Computed values

Mn2GeBr6 in P-31m; HSE; calculated band-gap energy 3.83 eV
Fe3Ni4 in R3; r²SCAN; volume per atom 11.2 Å³/atom